Calculated properties

formula & case & functional & remark & result \\
\hline
polar Pca2₁ phase of Hf0.5Zr0.5O2 with 6.25 cat.% Mg and compensating vacancies on 3.12% of O sites & (111) film at -2% biaxial strain, one quasi-random Hf15Zr15Mg2O62 cell, uniform polarization reversal with oxygen crossing the cation planes, through Pbcm & DFT (LDA) & not checked against measurements & energy barrier for polarization reversal 139.8 meV per formula unit; end-point energy difference of the switching path (final minus initial) at fixed dopant arrangement 9.5 meV per formula unit; Ps along c (ΔP/2) 69.9 μC cm⁻² \\
thermal ALD of ScSi on Sc/Si-terminated ScSi(010) (axes c < a < b) from ScBr3, then SiH3CH3 & doses: 10 Pa for 2 s then 100 Pa for 10 s, with 5 s purges & a mean-field microkinetic model on optB88-vdW//rev-vdW-DF2 (worse than guessing on published processes) & this model missed its lab check; the model has no silicide that is richer in Si; no growth of ScSi; that may be false, as this functional puts deposition too far uphill & net areal density of Sc atoms added per cycle at 100 °C 0.00 atoms/nm²; net areal density of Sc atoms added per cycle at 200 °C 0.00 atoms/nm²; net areal density of Sc atoms added per cycle at 300 °C 0.00 atoms/nm²; net areal density of Sc atoms added per cycle at 400 °C 0.00 atoms/nm² \\
θ-Al2O3 & silicon-silicon pair (Si_Al–Si_Al), charge -1, spin 1/2, on the Al site with 4 O at a mean 1.77 Å and the Al site with 6 O at a mean 1.93 Å, about Cs symmetry, nucleus: O with 3 Al at 1.77 to 1.82 Å, 3.25 Å from the atom with the most spin & DFT-HSE06 & this charge is never the stable one & ¹⁷O A-tensor eigenvalue of smallest magnitude -60.0 MHz; ¹⁷O HFC principal value Aii (second largest in magnitude) -60.5 MHz; ¹⁷O HFC principal value Aii (greatest in magnitude) -83.3 MHz; core-polarisation term of the isotropic ¹⁷O HFCC 4.87 MHz \\
subsurface fluorine occupying an interstitial position in Rh(100) & the most weakly bound atom of an adsorbed layer of 10.4 F atoms/nm² (6 per cell), with the others left on the surface, most stable site up to 2.15 Å deep & BEEF-vdW on rescaled rev-vdW-DF2 geometries & the same calculation in rev-vdW-DF2 missed its lab check on pure metals; metastable, as a structure with another adatom moved lies lower & energy relative to the adsorbed state F* 2.32 eV \\
decomposition of CH3CH2I* to C2H5* + I* over Ru(0001) in the presence of coadsorbed cyclopentadienyl (Cp) at 1.9 nm⁻² & 1.59 nm² cell & r2SCAN+rVV10//rev-vdW-DF2 & the same calculation in rev-vdW-DF2 missed its lab check on clean surfaces' barriers; further bonds break past the saddle & activation energy from the adsorbed reactant 0.12 eV; Ea,rev (from separately adsorbed products) 1.74 eV \\
In at the Σ13 (510)[001] symmetric tilt grain boundary in bcc Mo & one solute atom per 0.76 nm² & DFT-PBEsol & only its sign in r2SCAN was checked against measurements & Rice-Wang change in work of separation per solute atom, solute at its most stable site on either fracture surface (negative if embrittling) -1.52 eV \\
A-type La2O3 & substitutional antimony on the lanthanum site (Sb_La), net spin 0 μB at charge 0 and 1 μB at charge -1 & DFT-HSE06 & one charge is never the lowest (negative U); from an extrapolated curve; such values missed their lab check & relaxation energy in charge state -1, from the equilibrium geometry of charge state 0 1.85 eV; Huang–Rhys factor on the q = -1 potential energy surface, starting from the q = 0 structure 91 \\
V_O in a-Al-Sn-Zn-O (Al:Sn:Zn = 1:2:4) & Fermi level at the conduction band minimum, against ½O2 & HISS & a learned potential made the glass; not checked against measurements & site-to-site variation (standard deviation) of ΔHf for the defect with charge +2 0.85 eV; site-to-site variation (standard deviation) of ΔHf for the defect with charge 0 0.43 eV \\
surface step ZrI4* + AlCl2* → AlCl2I* + ZrI3* at the Al-terminated (110) facet of D0_23-type ZrAl3 & - & rev-vdW-DF2 & this method puts whole depositions too far uphill & reaction energy at infinite separation of the adsorbed species 0.19 eV \\
the reaction SiH4* → SiH3* + H* on Si-terminated TaSi2(10-12) precovered with 11.8 Si per nm² & 1.53 nm² cell & harmonic transition-state theory on r2SCAN+rVV10//rev-vdW-DF2 & the same calculation in rev-vdW-DF2 missed its lab check on clean surfaces' barriers & log10 of the forward rate coefficient in s⁻¹ at 200 °C 7.2; log10 of the forward rate coefficient in s⁻¹ at 300 °C 8.0; log10 of the forward rate coefficient in s⁻¹ at 400 °C 8.6; log10 of the reverse rate constant in s⁻¹ at 300 °C, per site at unit coverages -3.3; base-10 logarithm of the reactive sticking coefficient at 300 °C -3.6 \\
vacuum-separated HfO2 (010) slab containing 6 cation planes and constructed from the non-centrosymmetric orthorhombic structure (space group Pca2_1) & polar axis c, with 1 HF taken up on each face per 26 Å² cell & one-shot HSE06 on r2SCAN+rVV10 orbitals and geometries & not checked against measurements; the bare film is only metastable & adsorption energy per HF relative to the bare film (negative if favorable) -2.314 eV \\
(2×1)-reconstructed silicon (100) surface with one chlorine atom bonded to each dimer atom & one impact of a neutral 25 eV Xe atom, incident along the normal, aimed at a point 0.1 Å from the highest Si atom, on a line that passes 0.75 Å from Cl 1.9 Å above the top and 0.10 Å from Si at the top, slab at 0 K, depths below the host's highest atom, negative above it & r2SCAN molecular dynamics & one trajectory, not a mean & E_kin of the projectile at 1.3 fs 25.02 eV; E_kin of the projectile at 11.6 fs 24.96 eV; E_kin of the projectile at 22.3 fs 24.33 eV; E_kin of the projectile at 33.4 fs 20.89 eV; E_kin of the projectile at 43.4 fs 14.40 eV; E_kin of the projectile at 46.2 fs 12.74 eV \\